Cu2HgPbS2Se2 (Fmm2) was studied in PBEsol (remark: without LO-TO splitting), where its highest zone-center phonon frequency equals 286 cm⁻¹.